First-principles data

DFT-HSE06 gives Ta2Re (I4/mmm, no. 139) (remark: without LO-TO splitting) an ω_max(Γ) of 221 cm⁻¹.
vdW-DF2 predicts that Zr2MnIn (P4/mmm, no. 123) (remark: without LO-TO splitting) has an ω_max(Γ) of 198 cm⁻¹.
DFT-PBEsol predicts that MnFeCd (Pnma, no. 62) (remark: without LO-TO splitting) has an ω_max(Γ) of 241 cm⁻¹.
vdW-DF2 predicts that LaAuCdAs2 (P3m1, no. 156) (remark: without LO-TO splitting) has an ω_max(Γ) of 146 cm⁻¹.
MACE-MPA-0 (machine-learned potential) gives NiCrSb2 (P63/mmc) (remark: not the ground state; without LO-TO splitting) an ω_max(Γ) of 176 cm⁻¹.
SevenNet-0 (machine-learned potential) predicts that MgTi4Co5 (P4/mmm, no. 123) (remark: without LO-TO splitting) has an ω_max(Γ) of 300 cm⁻¹.
r2SCAN+D3(BJ) predicts that C8H7BrO2Ru (P-1, no. 2) (remark: without LO-TO splitting) has an ω_max(Γ) of 3266 cm⁻¹.
PET-OMat-S (machine-learned potential) predicts that ScNiTiSi2 (C2/m, no. 12) (remark: without LO-TO splitting) has an ω_max(Γ) of 436 cm⁻¹.
DFT-PBEsol gives SrLi2Pt (Cmcm, no. 63) (remark: without LO-TO splitting) an ω_max(Γ) of 381 cm⁻¹.
PET-OMat-S (machine-learned potential) predicts that Rb2PbBr4 (C2/m) (remark: doubtful: it relaxed to a cell whose proportions differ from the given one's by over 8%; without LO-TO splitting) has an ω_max(Γ) of 125 cm⁻¹.
PET-MAD-S 1.6 (machine-learned potential) gives CaLiSeF (P4/nmm, no. 129) (remark: without LO-TO splitting) an ω_max(Γ) of 443 cm⁻¹.
SevenNet-l3i5 (machine-learned potential) gives Li4Co3IrTe8 (R-3m) (remark: without LO-TO splitting) an ω_max(Γ) of 465 cm⁻¹.
DFT-PBEsol predicts that NaScS2 (R-3m, no. 166) (+1.5% uniaxial strain along [11-20]) (remark: without LO-TO splitting) has an ω_max(Γ) of 335 cm⁻¹.
PET-OMat-S (machine-learned potential) predicts that VCrFe4 (F-43m, no. 216) (remark: without LO-TO splitting) has an ω_max(Γ) of 397 cm⁻¹.
DFT-PBEsol predicts that Ba3La6Fe2Co (P-31m, no. 162) (remark: without LO-TO splitting) has an ω_max(Γ) of 135 cm⁻¹.
DFT-r2SCAN gives La4Au3Li (Pmm2) (remark: without LO-TO splitting) an ω_max(Γ) of 333 cm⁻¹.
PET-OMat-S (machine-learned potential) predicts that Na2PbSiSe4 (I-42m, no. 121) (remark: without LO-TO splitting) has an ω_max(Γ) of 390 cm⁻¹.
PET-MAD-S 1.6+D3(BJ) (machine-learned potential) gives C52H46O4 (P-1, no. 2) (at 4 GPa) (remark: without LO-TO splitting) an ω_max(Γ) of 3275 cm⁻¹.
PET-OMat-S (machine-learned potential) predicts that Co6TaSi4 (P-6m2, no. 187) (remark: without LO-TO splitting) has an ω_max(Γ) of 456 cm⁻¹.
PET-OMAD-S (machine-learned potential) gives SrAuPb2Ge (I4mm, no. 107) (remark: without LO-TO splitting) an ω_max(Γ) of 206 cm⁻¹.
SevenNet-l3i5 (machine-learned potential) predicts that SrScSb (I4/mmm, no. 139) (remark: without LO-TO splitting) has an ω_max(Γ) of 184 cm⁻¹.
MACE-MPA-0 (machine-learned potential) predicts that Ba3N (Cmme, no. 67) (remark: doubtful: it relaxed to a cell whose proportions differ from the given one's by over 8%; without LO-TO splitting) has an ω_max(Γ) of 337 cm⁻¹.
DFT-PBEsol predicts that ZnMoO3 (R3c, no. 161) (remark: without LO-TO splitting) has an ω_max(Γ) of 642 cm⁻¹.
SevenNet-0 (machine-learned potential) gives FeNiPt6 (I4/mmm, no. 139) (remark: without LO-TO splitting) an ω_max(Γ) of 233 cm⁻¹.